Calculations on Cr5V3 (#123) with PET-OMat-S (machine-learned potential) yield an elastic constant C44 of 47.47 GPa, a Poisson's ratio (Hill average) of 0.352, a longitudinal speed of sound in a polycrystal of 6.609 km/s, a transverse speed of sound in a polycrystal of 3.155 km/s and an elastic Debye temperature of 459.7 K.
Calculations on neutral antisite vanadium on the molybdenum sublattice (site 1 of 3) in Mo6TaV (#123) (32-atom host supercell) with r2SCAN yield a density of states within about 0.4 eV of the Fermi level of 0.520 states/eV per atom.
Calculations on GeMg2O8SiZn2 (#8) with SevenNet-0+D3(BJ) (machine-learned potential) yield a volume of 11.4 Å³/atom.
Calculations on the Br_{O} defect (site 2 of 4) in CuGa2InO4 (#2) (1 out of 16) with r2SCAN yield a substitution energy of 2.39 eV.
With HSE06, we obtain for CdCu2GeSe3Te (#8) a calculated gap between filled and empty levels of 0.762 eV.
With DD-PBE0, we obtain for the Co_{Se} defect (site 1 of 3) in HfSe3 (hafnium triselenide) (#11) (1 out of 24) a calculated gap between filled and empty levels of 0.000 eV, a net spin moment of the cell of 3 μB and a largest spin moment on one atom of 1.846 μB.
With r²SCAN+rVV10, we obtain for the CoY2Zn(110) surface (#225) (12.0 Å slab) a density of states within about 0.2 eV of the Fermi level of 0.822 states/eV per atom.
Calculations on the (101) surface of Hf4MoGe3 (I4/mcm) (9.3 Å film) with r²SCAN+SOC (remark: doubtful: it includes the strain energy of another functional's geometry) yield a surface energy of 1.90 J/m2.
With r2SCAN, we obtain for the S_{C} defect in AlCHf3 (#63) (1 out of 6) a density of states within about 0.4 eV of the Fermi level of 0.504 states/eV per atom.
Calculations on Al2RhZr (#123) with MS0 yield a density of states within about 0.4 eV of the Fermi level of 0.521 states/eV per atom.
With HSE06, we obtain for the La2Pd2Pt(100) surface (#71) (12.4 Å slab) a calculated band gap of 0.00 eV.
With PBEsol+DMFT, we obtain for BaCoTe2O8 (C2/m) a calculated band gap of 1.53 eV.
Calculations on the (110) surface of WAu (Pm-3m) (9.0 Å film) with r2SCAN yield a density of states within about 0.2 eV of the Fermi level of 1.106 states/eV per atom.
Calculations on CoIr12Ru2 (#87) with BEEF-vdW yield a magnetic moment of 0.10 μB/atom.
Calculations on Ca2Pd9Zr (#123) with r2SCAN yield a lattice constant a of 4.058 Å and a lattice constant c of 12.20 Å.
With r2SCAN, we obtain for the Ni_{V} defect in Co3V (#221) (1 out of 8) (remark: doubtful) a lattice constant a of 3.514 Å, a mean distance from the doped site to its 12 nearest neighbours of 2.454 Å and a change in volume per atom of 3.364 %.
With r²SCAN+D4, we obtain for STe3Zn4 (#8) a static dielectric constant of 10.3.
Calculations on Ba2MgP2 (#36) with r²SCAN+D3(BJ)-ATM yield a calculated widest gap near the Fermi level of 1.232 eV and a calculated gap between filled and empty levels of 1.232 eV.
Calculations on the NiRuSi(100) surface (#62) (8.2 Å slab) with r²SCAN+rVV10 yield a density of states within about 0.2 eV of the Fermi level of 0.991 states/eV per atom.
Calculations on MoNbSe4 (#12) with HSE06+D3(BJ) yield a density of states within about 0.4 eV of the Fermi level of 0.377 states/eV per atom.
With r2SCAN, we obtain for LiNb2O8Ta (#2) a static dielectric constant of 32.1.
With r2SCAN, we obtain for the neutral N_{i} defect in LaN2Zr (#166) (28-site supercell, all Δμ = 0 relative to the elemental phases) a formation energy of 1.97 eV.
Calculations on the neutral V_{In} defect (site 2 of 2) in AlIn3P4 (#121) (32-site supercell, all Δμ = 0 relative to the elemental phases) with HSE06 (remark: doubtful: it includes the strain energy of another functional's geometry) yield a formation energy of 5.04 eV.
With AK13, we obtain for Ba3O9W2 (#167) a calculated widest gap near the Fermi level of 4.010 eV and a calculated gap between filled and empty levels of 4.010 eV.